First-principles data

[optB88-vdW] monoclinic RuNi3SiGe (#6) (remark: doubtful: it includes the strain energy of another functional's geometry): energy of mixing ΔE_mix (reference states: RuNi3Ge2 and RuNi3Si2, both in space group Pmc21) = 4.232 meV/atom